DFT results

formula; symmetry; method; result
Sc3RhC4; C2/m; r²SCAN; "⟨q_Bader⟩(Sc) 1.69 e; ⟨q_Bader⟩(Rh) -0.26 e; ⟨q_Bader⟩(C) -1.20 e"
Sr₂Rh₃Ge; No. 166; r²SCAN; "⟨q_Bader⟩(Sr) 1.26 e; ⟨q_Bader⟩(Rh) -0.77 e; ⟨q_Bader⟩(Ge) -0.22 e"
FeNb₄V₃Se₂₀; No. 6; r²SCAN+rVV10; "⟨q_Bader⟩(Fe) 0.99 e; ⟨q_Bader⟩(Nb) 1.65 e; ⟨q_Bader⟩(V) 1.39 e; ⟨q_Bader⟩(Se) -0.59 e"
Sc₇Bi; No. 225; r²SCAN; ⟨q_Bader⟩(Bi) -2.12 e
CdSnSb₂; No. 122; r²SCAN+rVV10; "⟨q_Bader⟩(Cd) 0.33 e; ⟨q_Bader⟩(Sn) 0.39 e; ⟨q_Bader⟩(Sb) -0.36 e"
Fr₃PdF₇; No. 127; r²SCAN; "⟨q_Bader⟩(Fr) 0.95 e; ⟨q_Bader⟩(Pd) 1.87 e; ⟨q_Bader⟩(F) -0.67 e"
YZn₁₁Al; No. 12; r²SCAN; "⟨q_Bader⟩(Y) 1.60 e; ⟨q_Bader⟩(Zn) -0.23 e; ⟨q_Bader⟩(Al) 0.94 e"
AgAu2Sn8; C2/m; r²SCAN; "⟨q_Bader⟩(Ag) -0.33 e; ⟨q_Bader⟩(Au) -0.91 e; ⟨q_Bader⟩(Sn) 0.27 e"
Sr₆Au₂NS; No. 14; r²SCAN+rVV10; "⟨q_Bader⟩(Sr) 1.29 e; ⟨q_Bader⟩(Au) -2.06 e; ⟨q_Bader⟩(N) -2.05 e; ⟨q_Bader⟩(S) -1.60 e"
Pd₂VTe₃; No. 11; r²SCAN+rVV10; "⟨q_Bader⟩(Pd) -0.33 e; ⟨q_Bader⟩(V) 1.18 e; ⟨q_Bader⟩(Te) -0.18 e"
Sr₆La₃Cu₃Ti₃O₂₀; No. 8; r²SCAN; "⟨q_Bader⟩(Sr) 1.60 e; ⟨q_Bader⟩(La) 2.11 e; ⟨q_Bader⟩(Cu) 1.19 e; ⟨q_Bader⟩(Ti) 2.30 e; ⟨q_Bader⟩(O) -1.32 e"
LaTeF; No. 194; r²SCAN; "⟨q_Bader⟩(La) 1.99 e; ⟨q_Bader⟩(Te) -1.15 e; ⟨q_Bader⟩(F) -0.84 e"
CaMgIn4S8; R3m; r²SCAN; "⟨q_Bader⟩(Ca) 1.51 e; ⟨q_Bader⟩(Mg) 1.70 e; ⟨q_Bader⟩(In) 1.44 e; ⟨q_Bader⟩(S) -1.12 e"
Ca₂Rh₄Ge₃Sb; No. 115; r²SCAN; "⟨q_Bader⟩(Ca) 1.44 e; ⟨q_Bader⟩(Rh) -0.82 e; ⟨q_Bader⟩(Ge) 0.05 e; ⟨q_Bader⟩(Sb) 0.23 e"
InGa₂Sn₃; No. 224; r²SCAN; "⟨q_Bader⟩(In) 0.19 e; ⟨q_Bader⟩(Ga) -0.16 e; ⟨q_Bader⟩(Sn) 0.05 e"
SrP₂; No. 14; r²SCAN; "⟨q_Bader⟩(Sr) 1.47 e; ⟨q_Bader⟩(P) -0.74 e"
Y₃Zn₄Ga₄; No. 71; r²SCAN; "⟨q_Bader⟩(Y) 1.61 e; ⟨q_Bader⟩(Zn) -0.29 e; ⟨q_Bader⟩(Ga) -0.92 e"
YRh2Sb; P21/m; r²SCAN; "⟨q_Bader⟩(Y) 1.70 e; ⟨q_Bader⟩(Rh) -0.84 e; ⟨q_Bader⟩(Sb) -0.02 e"
Zr₃ZnAl₂; No. 123; r²SCAN; "⟨q_Bader⟩(Zr) 0.84 e; ⟨q_Bader⟩(Zn) -0.98 e; ⟨q_Bader⟩(Al) -0.78 e"
RbAs₂S₄; No. 2; r²SCAN+rVV10; "⟨q_Bader⟩(Rb) 0.83 e; ⟨q_Bader⟩(As) 0.89 e; ⟨q_Bader⟩(S) -0.65 e"
Yb₂Fe₁₇; No. 194; r²SCAN; "⟨q_Bader⟩(Yb) 1.42 e; ⟨q_Bader⟩(Fe) -0.17 e"
YPtSi; No. 62; r²SCAN; "⟨q_Bader⟩(Y) 1.77 e; ⟨q_Bader⟩(Pt) -1.79 e; ⟨q_Bader⟩(Si) 0.02 e"
NH₄(C₂HO₄)(C₂H₂O₄)·2H₂O; No. 2; r²SCAN+rVV10; "⟨q_Bader⟩(C) 1.75 e; ⟨q_Bader⟩(H) 0.60 e; ⟨q_Bader⟩(O) -1.25 e; ⟨q_Bader⟩(N) -1.18 e"
Ba₄In₂Te₂S₅; No. 127; r²SCAN+rVV10; "⟨q_Bader⟩(Ba) 1.47 e; ⟨q_Bader⟩(In) 1.06 e; ⟨q_Bader⟩(Te) -0.82 e; ⟨q_Bader⟩(S) -1.27 e"
CsPrCdSe₃; No. 63; r²SCAN+rVV10; "⟨q_Bader⟩(Cs) 0.81 e; ⟨q_Bader⟩(Pr) 1.90 e; ⟨q_Bader⟩(Cd) 0.65 e; ⟨q_Bader⟩(Se) -1.12 e"
Ba₂GdCmO₆; No. 225; r²SCAN; "⟨q_Bader⟩(Ba) 1.60 e; ⟨q_Bader⟩(Gd) 2.11 e; ⟨q_Bader⟩(Cm) 2.32 e; ⟨q_Bader⟩(O) -1.27 e"
Y₂Pd₅Ge₃; No. 36; r²SCAN; "⟨q_Bader⟩(Y) 1.75 e; ⟨q_Bader⟩(Pd) -0.64 e; ⟨q_Bader⟩(Ge) -0.10 e"
Ca₂Pt₄Ge₃Sb; No. 115; r²SCAN; "⟨q_Bader⟩(Ca) 1.47 e; ⟨q_Bader⟩(Pt) -1.09 e; ⟨q_Bader⟩(Ge) 0.33 e; ⟨q_Bader⟩(Sb) 0.42 e"
Tl₃AgBe₂F₈; No. 164; r²SCAN; "⟨q_Bader⟩(Tl) 0.89 e; ⟨q_Bader⟩(Ag) 0.79 e; ⟨q_Bader⟩(Be) 1.78 e; ⟨q_Bader⟩(F) -0.88 e"
Tl₄As₂O₇; No. 164; r²SCAN; "⟨q_Bader⟩(Tl) 0.77 e; ⟨q_Bader⟩(As) 2.79 e; ⟨q_Bader⟩(O) -1.24 e"
NaInBr₂; No. 227; r²SCAN+rVV10; "⟨q_Bader⟩(Na) 0.88 e; ⟨q_Bader⟩(In) 0.71 e; ⟨q_Bader⟩(Br) -0.80 e"
Ba₃MgPtO₆; No. 167; r²SCAN; "⟨q_Bader⟩(Ba) 1.54 e; ⟨q_Bader⟩(Mg) 1.74 e; ⟨q_Bader⟩(Pt) 1.42 e; ⟨q_Bader⟩(O) -1.30 e"